Simulation summary

S-doped Σ3 (111)[1-10] symmetric tilt grain boundary of fcc Ir (one impurity atom per 0.77 nm²) was studied in DFT (r2SCAN) (remark: only its sign was checked against measurements), where its Rice-Wang change in the work of separation per solute atom (negative if embrittling) (solute left where the cleavage finds it) equals -3.05 eV and its change in the work of separation per area (solute left where the cleavage finds it) equals -0.64 J/m². Within RPBE, N at the Σ9 (221)[1-10] symmetric tilt grain boundary in fcc Cu (one solute atom per 0.77 nm²) (remark: only its sign in r2SCAN was checked against measurements) is found to have a Rice-Wang change in the work of separation per solute atom (negative if embrittling) (solute at its most stable site on either fracture surface) of -0.39 eV. Within RPBE, interfacial C in the Ru(0001)/Ti(0001) coincidence cell (one impurity atom per 1.01 nm², near-coincidence match of 16:13 surface cells, in-plane rotation 13.9°, misfit accommodated by straining the titanium 2.2% and 2.2%) (remark: the same calculation in r2SCAN missed its lab check; an idealized interface, with no sites tried inside the Ti; a lower, rearranged form isn't counted; the conductor would break within itself first) is found to have a Rice-Wang change in the work of separation per solute atom (negative if embrittling) (solute on the Ru fracture surface) of 0.28 eV. Within DFT (r2SCAN), Pt at the Cu(111)/TiN(111) coincidence interface with N-terminated TiN (one impurity atom per 0.66 nm², near-coincidence match of 4:3 surface cells, in-plane rotation 30°, misfit accommodated by straining TiN -2.4% and -2.4%) (remark: this method missed its lab check; an idealized interface, with no sites tried inside the TiN) is found to have a Rice-Wang change in the work of separation per solute atom (negative if embrittling) (solute on the Cu fracture surface) of -0.18 eV and a change in the work of separation per area (solute on the Cu fracture surface) of -0.04 J/m². Within DFT (r2SCAN), Pd at the coincidence interface of Cu(111) with Ta-terminated WC-type TaN(0001) (one solute atom per 0.66 nm², matched at 4:3 surface cells, rotated by 30°, TaN strained by -0.6% and -0.6%) (remark: this method missed its lab check; an idealized interface, with no sites tried inside the TaN; the host has moments that may be an artifact; the conductor would break within itself first) is found to have a Rice-Wang change in the work of separation per solute atom (negative if embrittling) (solute on the Cu fracture surface) of -0.01 eV and a change in the work of separation per area (solute on the Cu fracture surface) of 0.00 J/m². Within DFT (PBEsol), chlorine at the coincidence-lattice interface of copper (111) with the oxygen-terminated (0001) face of α-quartz SiO2 (one impurity atom per 0.66 nm², near-coincidence match of 4:1 surface cells, in-plane rotation 0°, misfit accommodated by straining SiO2 2.8% and 2.8%) (remark: the same calculation in r2SCAN missed its lab check; an idealized interface, with no sites tried inside the SiO2; the conductor would break within itself first; the bare oxygen-rich face may have a lower form) is found to have a Rice-Wang change in the work of separation per solute atom (negative if embrittling) (solute on the Cu fracture surface) of -2.79 eV. Within RPBE, nitrogen at the coincidence-lattice interface of molybdenum (110) with the oxygen-terminated (0001) face of α-quartz SiO2 (one impurity atom per 1.19 nm², near-coincidence match of 17:6 surface cells, in-plane rotation 4.7°, misfit accommodated by straining SiO2 -0.9% and -4.3%) (remark: the same calculation in r2SCAN missed its lab check; an idealized interface, with no sites tried inside the SiO2; the partner has distorted; the conductor would break within itself first; the fracture surfaces are metastable; the bare oxygen-rich face may have a lower form) is found to have a Rice-Wang change in the work of separation per solute atom (negative if embrittling) (solute on the Mo fracture surface) of -1.46 eV. Within DFT (PBEsol), Ag replacing Si at the (112)[1-10] STGB in C11b MoSi2 (one impurity atom per 0.82 nm²) (remark: not checked against measurements; a lower, rearranged form isn't counted) is found to have a Rice-Wang change in the work of separation per solute atom (negative if embrittling) (solute at its most stable site on either fracture surface) of -0.88 eV.